Computed values

formula	case	theory	remark	nuclear quadrupole interaction constant C_Q(¹¹⁵In) [MHz]
amorphous InGaZnO4	In atom (bonded to 6 O; 3.68 Å from the defect) at interstitial H (charge -1; as a hydroxyl; nearest metals Zn at 2.4 Å, Zn at 2.5 Å, Ga at 2.5 Å, Ga at 2.5 Å and In at 2.8 Å)	HSE06 on r2SCAN geometries	such values missed their lab check, which had only other elements; a learned potential made the glass; metals trap two of the electrons, and in HSE06 such forms are almost never as stable as charge +1	-90